Si–N bond cleavage by aqueous H2F3⁻ in the silicon nitride cluster model Si(NHSiH3)3-NH2 (3 further explicit waters, etchant at 1 mol/L, associative path) was studied in PBE0-D3(BJ)/SMD//B3LYP-D4 (remark: this method missed its lab check; ωB97M-V's Si-N barriers are far below those from measured etch rates), where its activation free energy at 25 °C (largest rise from the reactants or any earlier minimum) equals 31.0 kJ mol⁻¹ and its decadic logarithm of the Eyring–Polanyi rate per bond in s⁻¹ at 25 °C with etchant at 1 mol dm⁻³ equals 7.4.
Within LC-ωPBE-D3(BJ)/SMD//B3LYP-D4, Ge–Si bond oxidation in GeH(SiH3)2-SiH3 (SiGe cluster model) by aqueous H2O2 (3 further explicit waters, etchant at 1 mol/L, an alternative to the lowest path found, multistep oxidation) (remark: this method missed its lab check; ωB97M-V's barriers for Ge and SiGe are far above those from measured etch rates) is found to have an activation free energy at 25 °C (largest rise from the reactants or any earlier minimum) of 153.3 kJ mol⁻¹.
Within r²SCAN-D4/SMD//B3LYP-D4, the aqueous cleavage of the Si-O bond of Si(OH)3-OH by H2F3⁻ (3 further explicit waters, etchant at 1 mol/L, associative path) (remark: this method missed its lab check) is found to have an activation free energy at 25 °C (largest rise from the reactants or any earlier minimum) of 46.6 kJ mol⁻¹ and a decadic logarithm of the Eyring–Polanyi rate per bond in s⁻¹ at 25 °C with etchant at 1 mol dm⁻³ of 4.6.
the aqueous cleavage of the Si-H bond of Si(OSiH3)(SiH3)(OH)-H (a cluster model of silicon with oxygen) by water (3 further explicit waters, in pure water, associative path) was studied in ωB97M-V/SMD//B3LYP-D4 (remark: this method missed its lab check), where its activation free energy at 25 °C (largest rise from the reactants or any earlier minimum) equals 93.6 kJ mol⁻¹ and its log10 of the reaction rate per bond in 1/s from the Eyring equation for pure water at 25 °C equals -3.6.
Within ωB97M-V/SMD//B3LYP-D4, the aqueous cleavage of the Si-H bond of Si(GeH3)2F-H (a cluster model of SiGe) by HF2⁻ (3 further explicit waters, etchant at 1 mol/L, associative path) (remark: this method missed its lab check; B3LYP-D4 and ωB97M-V disagree, so the saddle may be misplaced) is found to have an activation free energy at 25 °C (largest rise from the reactants or any earlier minimum) of 58.9 kJ mol⁻¹, a decadic logarithm of the Eyring–Polanyi rate per bond in s⁻¹ at 25 °C with etchant at 1 mol dm⁻³ of 2.5 and an Eyring log(k2/M⁻¹ s⁻¹) per bond at 25 °C and infinite dilution of 2.5.
the aqueous cleavage of the B-O bond of B(OH)2-OSi(OH)3 (a cluster model of borosilicate glass) by water (3 further explicit waters, in pure water, associative path) was studied in r²SCAN-D4/SMD//B3LYP-D4 (remark: this method missed its lab check), where its activation free energy at 25 °C (largest rise from the reactants or any earlier minimum) equals 41.6 kJ mol⁻¹ and its log10 of the reaction rate per bond in 1/s from the Eyring equation for pure water at 25 °C equals 5.5.
Within ωB97M-V/SMD//B3LYP-D4, attack by H2O2, with retention of its O–O bond, that ruptures the Ge–O bond of a GeCl(OH)2-OGeH3 cluster representing GeO2 in aqueous medium (3 further explicit waters, etchant at 1 mol/L, associative path) (remark: this method missed its lab check) is found to have an activation free energy at 25 °C (largest rise from the reactants or any earlier minimum) of 48.8 kJ mol⁻¹, a decadic logarithm of the Eyring–Polanyi rate per bond in s⁻¹ at 25 °C with etchant at 1 mol dm⁻³ of 4.3 and an Eyring log(k2/M⁻¹ s⁻¹) per bond at 25 °C and infinite dilution of 4.3.
Al–Sb bond oxidation in Al(OH)2(H2O)-SbH2 (AlSb cluster model) by aqueous H2O2 (3 further explicit waters, etchant at 1 mol/L, an alternative to the lowest path found, multistep oxidation) was studied in ωB97M-V/SMD//B3LYP-D4 (remark: this method missed its lab check; the metal has fewer neighbors than in many solids, so may react far more easily than its film; the metal may hold too few waters; ωB97M-V's barriers on metals are below measured ones), where its activation free energy at 25 °C (largest rise from the reactants or any earlier minimum) equals 64.3 kJ mol⁻¹.